- PbMg28Cd2ZnO32 (I4/mmm): r2SCANh calculated Eg 3.38 eV